Simulation summary

* NaInS2 (space group P2/m): r²SCAN+rVV10 (remark: the crystal is unstable) S release energy relative to solid S 1.56 eV per S atom
* monoclinic AcTh2PS4 (space group No. 14): r²SCAN+rVV10 (remark: the crystal is unstable) S release energy relative to solid S 1.87 eV per S atom
* Rb2CuTaS4 (space group Fddd): r²SCAN+rVV10 S release energy relative to solid S 1.26 eV per S atom, mass fraction released as S in the first step 5.1 %
* orthorhombic Rb2CuVS4 (space group No. 70): r²SCAN+rVV10 (remark: the crystal is unstable) S release energy relative to solid S 1.21 eV per S atom
* InAlS2 (space group I4/mcm): r²SCAN (remark: the crystal is unstable) S release energy relative to solid S 1.23 eV per S atom
* monoclinic La2ZrS5 (space group No. 15): r²SCAN (remark: the crystal is unstable) S release energy relative to solid S 1.65 eV per S atom
* rhombohedral thallium indium disulfide (TlInS2) (space group No. 166): r²SCAN S release energy relative to solid S 1.33 eV per S atom, mass fraction released as S in the first step 2.4 %
* monoclinic SiPS2 (space group No. 10): r²SCAN+rVV10 (remark: the crystal is unstable) S release energy relative to solid S 0.63 eV per S atom